{"compound": "Eu₂Cu₅Al₅", "space_group": "Pmmm, no. 47", "system": "151Eu Mössbauer spectrum", "method": "r2SCAN meta-GGA", "⟨δ⟩ relative to EuF₃ [mm/s]": -6.5}
{"compound": "Eu₃Mg₅Si₅", "space_group": "Pnma, no. 62", "system": "151Eu Mössbauer spectrum", "method": "r2SCAN meta-GGA", "⟨δ⟩ relative to EuF₃ [mm/s]": -9.7}
{"compound": "Eu₃Rh₂B₂N₃", "space_group": "I4/mmm, no. 139", "system": "151Eu Mössbauer spectrum", "method": "r2SCAN meta-GGA", "⟨δ⟩ relative to EuF₃ [mm/s]": -4.3}
{"compound": "Eu5In2Sb6", "space_group": "Pbam", "system": "151Eu Mössbauer spectrum", "method": "r²SCAN+rVV10", "⟨δ⟩ relative to EuF₃ [mm/s]": -10.3}
{"compound": "Eu₂GeS₄", "space_group": "P2₁/m, no. 11", "system": "151Eu Mössbauer spectrum", "method": "r2SCAN meta-GGA", "⟨δ⟩ relative to EuF₃ [mm/s]": -13.2}